NbSi2 [P6222], Ir migration by the vacancy mechanism, on Si's site, paired with a vacancy of Si
functional: r²SCAN
remark: this method missed its lab check
activation energy of diffusion at a fixed vacancy concentration: 0.39 eV

elementary step Si<sub>3</sub>H<sub>8</sub>* → SiH<sub>3</sub>SiHSiH<sub>3</sub>* + H* on CoSi(100) (Co/Si termination, CO precoverage 3.4 nm⁻²), 1.17 nm² of surface per periodic cell
functional: r²SCAN+rVV10//rev-vdW-DF2
remark: not checked against measurements; it may split as it lands; an adsorbate has partly split; the slab's lower magnetic state isn't used
reaction energy E<sub>rxn</sub>, non-interacting separate adsorbates: -1.11 eV

sinoite (Si<sub>2</sub>N<sub>2</sub>O), O-on-N antisite defect, total spin moment of 1 μB in the -2 charge state and 0 μB in the -3 charge state
functional: r²SCAN
remark: one charge is never the lowest (negative U); one vibration describes it poorly; such values missed their lab check
dimensionless Huang–Rhys coupling constant S for the defect relaxing in charge state -2 from its charge -3 geometry: 33
energy of the effective phonon mode at charge -2, 1D configuration coordinate for the -2/-3 transition: 47 meV
dimensionless Huang–Rhys coupling constant S for the defect relaxing in charge state -3 from its charge -2 geometry: 41
energy of the effective phonon mode at charge -3, 1D configuration coordinate for the -2/-3 transition: 27 meV
PL FWHM (0 K, hole capture, initial charge -3): 0.52 eV

beta-Ga2O3 [C2/m], Ba on Ga's site, tetrahedral Ga site, charge -1, no free-carrier scattering, 1e20 defects/cm³
functional: r²SCAN + T-matrix and Boltzmann transport
remark: this method missed its lab check on dopants that give free carriers; the defect's scattering is probably a little low; the longest shear waves are probably too slow
average rate of phonon scattering by defects at 1 THz: 4.1 ns⁻¹

clean InP(001)-2×4 with mixed dimers, reaction Si2H6(g) → SiH3* + SiH3* (dissociative adsorption; SiH3 goes to the P atom and SiH3 to the In atom) at the two atoms of one dimer (bare In and bare P), 2.77 nm² cell
functional: RPBE//r²SCAN+rVV10
remark: r2SCAN+rVV10 missed its lab check on barriers; the path's product lies well above the lowest
barrier for the reverse reaction: 0.71 eV

reaction Ni(Me-amd)2* → Ni(CH3NC(CH3)NCH2)(Me-amd)* + H* on Al-terminated Ni2Al3(10-11), Me-amd: N,N'-dimethylacetamidinate
functional: rev-vdW-DF2
remark: this method puts whole depositions too far uphill
reaction energy E<sub>rxn</sub>, non-interacting separate adsorbates: -0.66 eV

corundum (Al<sub>2</sub>O<sub>3</sub>), Si substitutional on Al next to a Hf substitutional on Al, energetically preferred configuration in each charge state
functional: HSE06
remark: not checked against measurements
minimum principal component of the elastic dipole tensor for q = 0 (positive = expansive): 22.7 eV
median of the three elastic dipole tensor eigenvalues for the defect with charge 0 (positive when the crystal tends to expand): 28.9 eV
elastic dipole tensor, max. principal value (q = 0, > 0 for expansion): 28.9 eV

a-InZnO (In:Zn = 1:3), O atom (neighbours Zn at 1.92 Å (which has 4 O), Zn at 1.93 Å (4 O), Zn at 1.96 Å (3 O), Zn at 1.97 Å (4 O); 2.51 Å from the defect) at an O vacancy holding two H (charge 0; as two H on metals; the missing O was bonded to 1 In and 3 Zn; nearest metals In at 2.0 Å, Zn at 2.1 Å, Zn at 2.1 Å, Zn at 2.3 Å and In at 3.3 Å)
functional: HSE06 on r²SCAN geometries
remark: such values missed their lab check; a learned potential made the glass
nuclear quadrupole coupling constant C_Q of ¹⁷O: -0.93 MHz
asymmetry parameter of the nuclear quadrupole interaction: 0.26

SiO<sub>2</sub>(101) (α-cristobalite) terminated by 2.4 OH and 2.4 trimethylsilyloxy groups per nm², band of the rock of CH3 bonded to Si (mixed with the antisymmetric Si-C stretch of CH3 bonded to Si; motion of the slab's own bonds; the 2nd highest in wavenumber of 3 such; 6 modes per cell) at the reacting site after the step O-H* + SiMe3(NMe2) → O-SiMe3* + HNMe2, cell covering 1.6 square nanometres
functional: r²SCAN+rVV10
remark: such values missed their lab check in r2SCAN+rVV10; one of several forms of this termination; the product may have lower forms; less sure, as it couples to atoms that were held
intensity-weighted harmonic frequency ΣI_iω_i/ΣI_i: 778 cm^-1
harmonic freq. (deuterated, H → D): 655 cm^-1

wurtzite GaN, Zn substitutional on Ga next to a B substitutional on Ga, charge 0, spin 1/2, about C1 symmetry, nucleus: Ga with 4 N at 1.94 to 1.96 Å, 3.5 Å from the atom with the most spin
functional: PBEsol on HSE06 geometries
⁶⁹Ga nuclear quadrupole coupling eQV_zz/h: 3.21 MHz
spin density integrated over the atom's Voronoi cell: -0.001 electrons

m-HfO<sub>2</sub>(-111) (bare, then O exchanged for 2 Cl, 3.1/nm²), recoil ejection of HfCl from the surface, single trajectory, E<sub>recoil</sub> = 25.31 eV, HfCl with its bridging ligands kicked collectively along the outward normal, 4 Hf–O + 1 Hf–Cl + 1 Cl–Hf bonds to the surface, Hf depth 2.33 Å below the top atom, cell area 1.31 nm², 0 K, leaving fragment = kicked atoms + ligands still attached − any lost
functional: r²SCAN molecular dynamics
surface-normal kinetic energy of the escaping fragment at 101.2 fs: 5.30 eV
surface-normal kinetic energy of the escaping fragment at 127.43 fs: 4.04 eV
surface-normal kinetic energy of the escaping fragment at 155.63 fs: 2.15 eV
surface-normal kinetic energy of the escaping fragment at 195.96 fs: 1.93 eV
surface-normal kinetic energy of the escaping fragment at 235.58 fs: 1.82 eV
surface-normal kinetic energy of the escaping fragment at 284.21 fs: 1.37 eV

LaCl<sub>3</sub>(10-10) surface, reaction La(tfac)* + 2 Cl* → La vacancy + LaCl2(tfac)(g) (tfac = trifluoroacetylacetonate) at a top La atom (originally bonded to 8 Cl), simulation cell with a 1.96 nm² cross-section parallel to the surface
functional: ωB97M-V//r²SCAN+rVV10
remark: not checked against measurements
energy cost of releasing the etch product from the surface into the gas phase: 4.98 eV

InAlP<sub>2</sub>:Cd (P-4m2, 12.5% of In sites, [Cd] = 1.4×10²¹ cm⁻³), atomically ordered alloy, neutral dopants on a regular lattice, r2SCAN cell of the dopant-free crystal, SOC off
functional: r²SCAN
remark: not checked against measurements
E<sub>VBM</sub> − E<sub>F</sub> (pristine host, rigid bands, equal hole concentration): 0.297 eV
density of states at E<sub>F</sub> with the host bands unperturbed and E<sub>F</sub> shifted to give the same hole concentration: 9.4e+21 per eV per cm³

aqueous cleavage of the Si-C bond of SiF<sub>3</sub>-C<sub>6</sub>H<sub>5</sub> (a cluster model of a low-k film, as made or after a plasma) by acid hydrolysis with H<sub>3</sub>O⁺, explicit solvation by 3 further H2O, 1 mol dm⁻³ etchant, by an associative mechanism
functional: LC-ωPBE-D3(BJ)/SMD//B3LYP-D4
remark: this method missed its lab check; probably too high, as the hydronium must stay beside the bond
ΔG(separated reactants → reactant complex) at 25 °C: 35.2 kJ/mol
Gibbs energy of activation Δ‡G for TS1 measured from the isolated reactants (formation of the Si-O bond, 25 °C): 62.4 kJ/mol
Gibbs energy of the addition intermediate at 25 °C measured from the isolated reactants: 54.5 kJ/mol
G<sub>rel</sub> of TS2 (Si–C scission + 2 H transfers, 25 °C, zero at isolated reactants): 146.9 kJ/mol
ΔG of the product complex vs. separated reactants (25 °C): -40.7 kJ/mol

gas-phase reaction B(CH<sub>3</sub>)(OCH<sub>3</sub>)<sub>2</sub> + CH<sub>3</sub>OH → B(OCH<sub>3</sub>)<sub>3</sub> + CH<sub>4</sub>
functional: transition-state theory with Eckart tunneling on PBE0-D3(BJ)//ωB97X-D3(BJ)
remark: the same calculation in ωB97M-V missed its lab check on rates
decadic logarithm of the reaction rate constant in cm³ per molecule per second at 100 °C in the high-pressure limit: -32.6
decadic logarithm of the reaction rate constant in cm³ per molecule per second at 200 °C in the high-pressure limit: -29.0
decadic logarithm of the reaction rate constant in cm³ per molecule per second at 300 °C in the high-pressure limit: -26.5
decadic logarithm of the reaction rate constant in cm³ per molecule per second at 400 °C in the high-pressure limit: -24.7

SiH2I adsorbed on Si-terminated tetragonal WSi2(112) precovered with 9.6 CO per nm², 1.24 nm² cell
functional: rev-vdW-DF2
remark: the surface itself rearranges; the layer rearranges into a lower form than its reference; an adsorbed state may be short-lived; the layer has a lower arrangement that the search missed; the search may have missed a lower arrangement of the layer; may include a further rebuilding of the surface; the layer is metastable
q<sub>ads</sub> (Bader): 0.23 e
Δφ on adsorption: -0.24 eV
highest harmonic vibrational frequency of the adsorbate: 2203 cm^-1

Si(100)-(2×1) with a monolayer of hydrogen (one H on every dimerized Si), reaction Si-H* + GaEt3 → Si-Et* + GaHEt2 (ligand's swap with surface hydrogen), calculated in a cell of 1.18 square nanometers
functional: RPBE//r²SCAN+rVV10
remark: not checked against measurements
energy change on reactant adsorption (adsorbed minus separated): 0.40 eV
reaction energy after byproduct desorption, relative to the separated reactants: -0.04 eV
ΔE from infinitely separated reactants to infinitely separated products for the best of the sites tested: 0.01 eV
energy change on going from infinitely separated reactants to surface-bound products, before any desorb: 0.68 eV
energy of desorption of the volatile reaction product: -0.72 eV

shorted capacitor of polar (Pca21) Hf0.5Zr0.5O2 (001) on Ti-ended TiN(111) and under Mo(110), 8 cation planes thick, ordered alloy, rock-salt TiN and bcc Mo strained to fit the film, abrupt single-domain model, polarization counted from cubic fluorite, polarized away from the top interface
functional: RPBE on r²SCAN+rVV10 geometries
remark: not checked against measurements; the film became distorted at an interface
electric field across the film thickness (negative when opposing the polarisation): -5.7 MV/cm

gaseous TiH(NHMe)3, name: hydridotris(methylamido)titanium
functional: CCSD(T)//ωB97X-D3(BJ)
remark: not checked against measurements
ionisation energy (vertical): 8.74 eV
first adiabatic ionization energy (cation relaxes to a rearranged structure): 6.50 eV
adiabatic electron affinity (AEA): 0.21 eV
anion vertical detachment energy: 0.76 eV

gas-phase dissociative electron attachment e⁻ + BMe(NMe2)2 → BMe(NMe2)⁻ + NMe2
functional: CCSD(T)//ωB97X-D3(BJ)
remark: not checked against measurements
reaction threshold energy from thermochemistry at 0 K: 4.69 eV

reaction Rh(Me-amd)(CO)2(g) + O2(g) → Rh(s) + CH3NC(CH3)NCH2(g) + 2 CO2(g) + 1/2 H2(g), Me-amd: N,N'-dimethylacetamidinate
functional: ωB97M(2) with measured sublimation enthalpies
remark: the same calculation in ωB97M-V missed its lab check
enthalpy of reaction at 298 K: -4.01 eV

gaseous Cr(CO)5(PH3), name: pentacarbonyl(phosphine)chromium
functional: ωB97X-D3(BJ)
shortest central atom–ligand distance d(Cr–C): 1.877 Å
center-to-ligand d<sub>max</sub>(Cr–C): 1.898 Å
Cr–P distance: 2.301 Å
smallest angle between two Cr–C bonds at the same Cr atom: 90 degrees
largest ∠C–Cr–C: 179 degrees
smallest C–Cr–P bond angle: 89 degrees

a-InGaO (In:Ga = 1:5), O atom (bonded to 3 Ga; 3.25 Å from the defect) at an O vacancy holding one H (charge +1; as H on metal; the missing O was bonded to 1 In and 2 Ga; nearest metals Ga at 1.6 Å, In at 2.3 Å, Ga at 2.7 Å, Ga at 2.9 Å and Ga at 3.2 Å)
functional: LAK on r²SCAN geometries
remark: such values missed their lab check; a learned potential made the glass; includes a lasting rearrangement of the glass
nuclear quadrupole coupling constant C_Q of ¹⁷O: 5.68 MHz

TaBr* dissociation to Ta* + Br* on Al-terminated Al<sub>3</sub>Ta(110) at a preadsorbed I density of 2.9 nm⁻², 1.4 nm² of surface per periodic cell
functional: rev-vdW-DF2
remark: this method puts whole depositions too far uphill; an adsorbed state may be short-lived
reaction energy E<sub>rxn</sub>, non-interacting separate adsorbates: 0.12 eV

the aqueous cleavage of the Si-N bond of SiF3-N(CH3)SiH3 (a cluster model of SiCN) by water, 3 further explicit waters, in pure water, associative path
functional: r²SCAN-D4/SMD//B3LYP-D4
remark: this method missed its lab check; ωB97M-V's Si-N barriers are far below those from measured etch rates
overall free-energy barrier ΔG‡ (25 °C, largest climb from the reactants or any earlier minimum): 37.2 kJ/mol
common logarithm of the transition-state theory (TST) rate per bond per second in pure water at 25 °C: 6.3

magnesium and germanium co-doped zinc blende AlN, 4.17 at.% Mg and 4.17 at.% Ge on the cation sublattice, fully relaxed, single Al<sub>44</sub>Mg<sub>2</sub>Ge<sub>2</sub>N<sub>48</sub> SQS
functional: r²SCAN
remark: not checked against measurements
relative energy (wurtzite phase = 0): 56.2 meV per formula unit

hydroxylated monoclinic ZrO2(-111), with 4.5 bridging OH per nm², O atom (in C9H17N2O3Zr; bonded to H and O; accepting an H bond from O, donating an H bond to O) of the adsorbed product of the step O-Zr(C5H5)(NMe2)2* + O3 → O-Zr(C5H5)(NMe2)(NMeCH2-OOOH)* (earlier: ZrCp(NMe2)3 binds at O-H and loses NMe2 as HNMe2), coverage 0.75 per nm²
functional: PBEsol ΔSCF on r²SCAN+rVV10 geometries
remark: its lab check passed, but had no case like this; the product may have lower forms; less sure, as electrons probably drifted into a level that the hole pulls down
O 1s binding energy (referenced to the vacuum level of the adsorbate-free surface, calibrated to one measured line): 538.36 eV
ΔE<sub>B</sub>(O 1s) relative to the substrate line: 3.53 eV

aqueous cleavage of the Si-Si bond of SiH<sub>2</sub>-SiH<sub>2</sub> in the ring SiH<sub>2</sub>(SiH<sub>2</sub>)<sub>5</sub> (a cluster model of amorphous silicon) by F⁻, explicit solvation by 3 further H2O, 1 mol dm⁻³ etchant, by an associative mechanism
functional: PBE0-D3(BJ)/SMD//B3LYP-D4
remark: this method missed its lab check
overall free-energy barrier ΔG‡ (25 °C, largest climb from the reactants or any earlier minimum): 101.2 kJ/mol
log₁₀(k<sub>TST</sub>/s⁻¹) per bond (25 °C, [etchant] = 1 M): -4.9

a-InGaO (In:Ga = 1:2), In atom (bonded to 6 O at 2.07 to 2.50 Å), sample 3, generated by quenching, no defect introduced
functional: LAK on r²SCAN geometries
remark: such values missed their lab check, which had only other elements; a learned potential made the glass
¹¹⁵In nuclear quadrupole coupling constant (C_Q): -260 MHz

O2 Ru1 [No. 136], S interstitial, H<sub>2</sub>S/H<sub>2</sub> atmosphere at 1 bar per gas, in the absence of compound formation
functional: PBEsol on rescaled r²SCAN geometries
remark: not checked against measurements; run without spin, though r2SCAN would give the crystal moments
log10 of the equilibrium concentration of dissolved S in atoms per host atom at 100 °C: -56.9
log10 of the equilibrium concentration of dissolved S in atoms per host atom at 400 °C: -33.0
log10 of the equilibrium concentration of dissolved S in atoms per host atom at 800 °C: -21.8

a-InGaZnO<sub>4</sub> with 6.9 surface OH sites per nm², band of the wag of SiH2 bonded to two O (mixed with the antisymmetric Si-O stretch of O bonded to Ga and Si; one mode per cell) at the reacting site after the step O-H* + O-SiH2(NEt2)* → (O)2SiH2* + HNEt2 (earlier: SiH2(NEt2)2 binds at O-H and loses NEt2 as HNEt2), cell covering 1.2 square nanometres
functional: r²SCAN+rVV10
remark: not checked against measurements; one small patch, and a learned potential made the glass; the product may have lower forms
per-cell infrared absorption intensity for light polarized normal to the surface: 0.7 km/mol

B1 N1 [No. 216], H interstitial next to a Be substitutional on B, charge 0, atom: N with 1 H at 1.02 Å and 3 B at 1.56 to 1.57 Å, 1.0 Å from the defect
functional: r²SCAN ΔSCF
remark: such values missed their lab check
binding-energy shift of the N 1s photoemission peak from its position in the defect-free material: 0.78 eV
initial-state N 1s binding-energy shift with respect to the pristine crystal: 0.74 eV
final-state term of the N 1s CLS (referenced to the defect-free bulk): 0.04 eV